compound  space group  system  method  result
MgSc4RuGa2  R-3m  neutral Sc vacancy (14-fold site), 32-atom cell, from the pure elements  r²SCAN+rVV10  defect formation energy 2.79 eV
La3Mo2WN6  C2/m  -  HSE06  computed band gap 0.00 eV
Ta3Mo2Rh  P4/mmm, no. 123  -  r2SCAN  unit-cell parameter a 3.219 angstrom; c lattice constant 9.541 angstrom; density ρ 14.06 g/cm³; mean NN distance 2.756 angstrom; shortest interatomic distance 2.735 angstrom
Ag3Au3In2  C2  -  MACE-MPA-0 (machine-learned potential)  B0 88 GPa